First-principles data

formula & system & functional & remark & thermochemical threshold at 0 K [eV] \\
\hline
gas-phase dissociative attachment (e + SnCl(NH$_{2}$)$_{2}$ → NH$_{2}$ + SnCl(NH$_{2}$)⁻) & - & r2SCAN-D4//ωB97X-D3(BJ) & not checked against measurements & 0.32 \\
gas-phase dissociative electron attachment e⁻ + GeCp(OH) → GeCp⁻ (rearranged) + OH & - & r2SCAN-D4//ωB97X-D3(BJ) & not checked against measurements & 3.50 \\
gas-phase dissociative electron attachment e⁻ + SiMe(OSiH3) → SiMe⁻ + SiH3O & - & CCSD(T)//ωB97X-D3(BJ) & not checked against measurements & 4.62 \\
gas-phase DEA reaction ZrF(OH)$_{2}$ + e⁻ → Zr(OH)$_{2}$ + F⁻ & - & PBE0-D3(BJ)//ωB97X-D3(BJ) & not checked against measurements; a ground state's spin is unsure & 3.59 \\
the gas-phase dissociative electron attachment e⁻ + GeCl4(NH3) → GeCl3(NH3)⁻ (as loosely held pieces) + Cl & - & ωB97M-V//ωB97X-D3(BJ) & not checked against measurements & -0.24 \\
gas-phase dissociative electron attachment e⁻ + EtCHO → C2H5⁻ + HCO & parent molecule: propanal & B2GP-PLYP-D3(BJ)//ωB97X-D3(BJ) & not checked against measurements & 3.77 \\
the gas-phase dissociative electron attachment e⁻ + CHFClI → CHClI + F⁻ & - & ωB97M-V//ωB97X-D3(BJ) & not checked against measurements & 1.23 \\
gas-phase ion-pair formation e⁻ + GeMe3(SMe) → GeMe3⁺ + SMe⁻ + e⁻ & - & PBE0-D3(BJ)//ωB97X-D3(BJ) & not checked against measurements & 7.89 \\
polar dissociation of an isolated CrBr$_{4}$ molecule to CrBr$_{3}$⁺ and Br⁻ by electron impact & - & ωB97M-V//ωB97X-D3(BJ) & not checked against measurements; the double hybrid and the other functionals disagree; a ground state's spin is unsure; spin-contaminated & 8.39 \\
the gas-phase dissociative electron attachment e⁻ + ZnClI → ZnCl + I⁻ & - & r2SCAN-D4//ωB97X-D3(BJ) & not checked against measurements & 0.23 \\
polar dissociation of an isolated InCl(NH$_{2}$)$_{2}$ molecule to In(NH$_{2}$)$_{2}$⁺ and Cl⁻ by electron impact & - & CCSD(T)//ωB97X-D3(BJ) & not checked against measurements & 7.22 \\
dissociative electron attachment to gas-phase IrO$_{2}$(OH)$_{2}$ forming OH⁻ and IrO$_{2}$(OH) & - & r2SCAN-D4//ωB97X-D3(BJ) & not checked against measurements & 0.32 \\
gas-phase dissociative electron attachment e⁻ + In(C5Me5)Me2 → InMe2⁻ + C5Me5 & - & B2GP-PLYP-D3(BJ)//ωB97X-D3(BJ) & not checked against measurements & 1.24 \\
gas-phase dissociative electron attachment e⁻ + In(OEt)3 → In(OEt)2 + OEt⁻ & - & r2SCAN-D4//ωB97X-D3(BJ) & not checked against measurements & 1.12 \\
the gas-phase dissociative electron attachment e⁻ + C2F5CH=CH2 → CF3CF2CHCH⁻ + H & parent molecule: 3,3,4,4,4-pentafluoro-1-butene & r2SCAN-D4//ωB97X-D3(BJ) & not checked against measurements & 3.00 \\
gas-phase dissociative ionization e⁻ + n-C6H14 → CH3CH2CH2CH2CH2 + CH3⁺ + 2 e⁻ & parent molecule: hexane & PBE0-D3(BJ)//ωB97X-D3(BJ) & - & 13.68 \\